Ba$_{2}$ZrS$_{4}$ in I4/mmm; AFQMC on the volume (with the RPA's size correction and r2SCAN's curve); AFQMC atomic volume: 27.53 Å^3/atom; auxiliary-field QMC bulk modulus B: 63 GPa